InGaZnO₄ (amorphous, quench rate = 3 K/ps), O atom (bonded to 1 Ga and 2 Zn; 2.76 Å from the defect) at interstitial H (charge -1; as H on metal; nearest metals Ga at 1.6 Å, In at 2.1 Å, Zn at 2.6 Å, Zn at 3.2 Å and Zn at 3.3 Å) by HSE06 on r2SCAN geometries (remark: such values missed their lab check; a learned potential made the glass; usually not the lowest form at this charge; includes a lasting rearrangement of the glass) → quadrupole coupling C_Q of ¹⁷O 5.36 MHz
amorphous In-Ga-Zn oxide (In:Ga:Zn = 4:2:3), O atom (bonded to 2 In and 2 Zn; to 3 In and 1 Zn without the defect; 2.19 Å from the defect) at an O vacancy (charge +2; the missing O was bonded to 1 In, 1 Ga and 1 Zn; nearest metals Zn at 2.2 Å, In at 2.2 Å, Ga at 2.3 Å, Zn at 3.3 Å and In at 3.4 Å) by r²SCAN (remark: such values missed their lab check; a learned potential made the glass) → quadrupole coupling C_Q of ¹⁷O -3.38 MHz, field-gradient asymmetry η 0.79
amorphous In-Ga-Zn oxide (In:Ga:Zn = 2:1:1), O atom (bonded to 2 In and 2 Zn at 1.95 to 2.34 Å), defect-free, quenched sample 4 by r²SCAN (remark: such values missed their lab check; a learned potential made the glass) → quadrupole coupling C_Q of ¹⁷O 1.29 MHz, field-gradient asymmetry η 0.41
a-InGaO (In:Ga = 3:1), O atom (bonded to 3 In and 1 Ga at 1.93 to 2.22 Å), pristine, quenched model 3 by LAK on r2SCAN geometries (remark: such values missed their lab check; a learned potential made the glass) → quadrupole coupling C_Q of ¹⁷O -3.39 MHz
amorphous In-Zn oxide (In:Zn = 1:3), O atom (bonded to 1 In and 3 Zn; 3.12 Å from the defect) at an O vacancy holding one H (charge +1; as H on metal; the missing O was bonded to 1 In and 3 Zn; nearest metals Zn at 1.9 Å, Zn at 1.9 Å, Zn at 2.5 Å, In at 2.7 Å and In at 3.3 Å) by r²SCAN (remark: such values missed their lab check; a learned potential made the glass; the structure isn't a minimum in HSE06) → quadrupole coupling C_Q of ¹⁷O 1.79 MHz, field-gradient asymmetry η 0.86
amorphous phase of In-Ga-Zn-O with 1:3:6 cation stoichiometry, O atom (neighbours Ga at 1.84 Å (which has 4 O), Zn at 1.89 Å (3 O), In at 2.06 Å (5 O); 2.56 Å from the defect) at an O vacancy (charge +2; the missing O was bonded to 1 In and 3 Zn; nearest metals Zn at 2.2 Å, In at 2.4 Å, Zn at 2.8 Å, Ga at 3.0 Å and Zn at 3.0 Å) by LAK on r2SCAN geometries (remark: such values missed their lab check; a learned potential made the glass) → quadrupole coupling C_Q of ¹⁷O 5.88 MHz, field-gradient asymmetry η 0.11
amorphous In-Ga-Zn oxide (In:Ga:Zn = 1:1:2), O atom (bonded to 1 In, 1 Ga and 2 Zn at 1.89 to 2.15 Å), defect-free, quenched sample 5 by HSE06 on r2SCAN geometries (remark: such values missed their lab check; a learned potential made the glass) → quadrupole coupling C_Q of ¹⁷O -3.12 MHz
amorphous phase of In-Ga-Zn-O with 2:1:2 cation stoichiometry, O atom (bonded to 1 In, 1 Ga and 1 Zn; 2.43 Å from the defect) at an O vacancy (charge 0; the missing O was bonded to 1 In and 2 Ga; nearest metals Ga at 1.6 Å, Ga at 1.6 Å, In at 2.7 Å, Ga at 3.2 Å and Zn at 3.3 Å) by LAK on r2SCAN geometries (remark: such values missed their lab check; a learned potential made the glass) → quadrupole coupling C_Q of ¹⁷O 3.63 MHz